Simulation summary

According to the study of doping limits (r2SCAN, against HSE06's band edges), chalcopyrite copper gallium diselenide has a p-type Fermi-level pinning energy above the valence-band maximum of -0.33 eV, an n-type pinning energy below the CBM of 0.43 eV and a doping limit (lesser of n-type and p-type) of -0.33 eV. According to r2SCAN, La3RuGe3(0 0 1) surface (Cmcm) has a surface energy γ of 0.88 J/m2. According to r2SCAN+rVV10, Bi7CrSb24S48 (P1) has a cell volume per atom of 24.9 A^3/atom. At the r2SCAN level, Ir2NiSi(1 0 1) surface (I4/mcm) shows a workfunction of 5.11 eV. According to r2SCAN, Ru2Rh (Cmcm) has a shear modulus of 166 GPa and a modulus of elasticity of 424 GPa. According to r2SCAN, ordered Zr0.5Ti0.5Ni (Amm2) has a K0 of 152 GPa. At the a hydrogen-like model (on r2SCAN's band mass) level, a H interstitial defect (H_i) in Cu2HgSnSe3S (Cm) (remark: a hydrogen-like estimate) shows an EC − ED of 0.01 eV and a deepest defect level measured from the nearest band edge of 0.01 eV. At the r2SCAN level, Cs8Hg7TiH8F48(0 1 0) surface (Cm) (remark: perhaps lowered by a distortion) shows a surface energy γ of 0.26 J/m2. According to a fit to the RPA's screening (on r2SCAN's bands), wurtz-stannite copper zinc silicon sulfide has a range-separation parameter of 1.31 Å⁻¹. According to r2SCAN, Cu2GeTeS2(0 1 0) surface (Cc) has a surface energy γ of 0.43 J/m2. At the r2SCAN level, MgMnO3 (R-3) shows a volume expansion upon Li insertion of 7.0 %, an average lithium insertion voltage of 1.69 V, an average binding energy of interstitial Li of 1.69 eV and an energy of the Li-filled structure relative to competing phases of 86 meV per atom. According to r2SCAN, GaBF4 (I-42m) (anion: F) has a ΔE_rxn for hydrolytic decomposition yielding HF of -0.63 eV per H₂O.